DFT results

TASK predicts that Mg-on-Ga substitution close to the Al2O3/Al0.25Ga0.75N(0001) heterointerface (d = 3.5 Å into Al0.25Ga0.75N, interface 1: Ga-polar Al0.25Ga0.75N(0001)/Al2O3) (remark: one site in one model; the same calculation in HSE06 missed its lab check) has a thermodynamic charge transition level ε(0/-1) referenced to the Al0.25Ga0.75N valence band maximum of 0.07 eV.
TASK gives an Al dangling bond (backed by three N) with Ge in place of the Al near the interface of Si3N4 on the polar faces of Al0.25Ga0.75N (0.7 Å into the Al0.25Ga0.75N from interface 1, the metal face, (0001), of Al0.25Ga0.75N against Si3N4) (remark: one site in one model; the defect moves or rebonds away from this site; the same calculation in HSE06 missed its lab check) a thermodynamic charge transition level ε(+2/+1) referenced to the Al0.25Ga0.75N valence band maximum of 0.74 eV.
HSE06 predicts that S at the site of a nitrogen dangling bond with three Ga neighbours, near the interface of SiO2 grown on the polar faces of Al0.25Ga0.75N (d = 1.1 Å into Al0.25Ga0.75N, interface 2: N-polar Al0.25Ga0.75N(000-1)/SiO2) (remark: one site in one model; one charge is only metastable; the carrier is trapped on other atoms nearby; this method missed its lab check) has a thermodynamic charge transition level ε(+2/+1) referenced to the Al0.25Ga0.75N valence band maximum of -0.17 eV.